When MnAl3 [P42/mnm] is calculated with HSE, the theoretical band gap is 0.38 eV. Measurements on MnAl3 (phase not stated) find a band gap of 0 eV (metallic, no gap).

We ran r²SCAN on VSnPtSe6 [Cm] and found that its net magnetization is 0.15 Bohr magnetons per atom.

When Pb substituting for In in Ba2InReO6 [Fm-3m] (1 in 4) is calculated with GGA-PBEsol, the density of states N(E) averaged over approximately EF ± 0.4 eV is 0.349 states/eV per atom, the spin polarisation in the vicinity of the Fermi level is 72.93 %, the net spin magnetization integrated over the cell is 7 μB and the largest single-site spin moment (m_max) is 1.236 μB.

We ran HISS on a thin (110)-oriented layer of Pd8ZnIn2 (film thickness ~12 Å, plane indexed on the ordered lattice, Tl replacing the outermost In atoms) and found that its density of states N(E) averaged over approximately EF ± 0.2 eV is 0.270 states/eV per atom.